Calculated properties

Compound & Case & Theory & Remark & Energy of the molecule beside the bond before it reacts (relative to the free gas and the empty glass) [eV] \\
\hline
P-doped silica glass (PSG, atomic P/Si = 1/8, Si$_{32}$P$_4$O$_{74}$ supercell) & reaction Si-O + H2S → Si-SH + H-O of one molecule with one Si-O bond, for one 1.63 Å Si–O bond chosen for its low-energy transition state, attacked Si coordinated by 4 O, leaving O by 2 Si, Si–O–Si angle 127° & rev-vdW-DF2 on r2SCAN+rVV10 geometries & not checked against measurements; the glass is a bond-switching model & -0.26 \\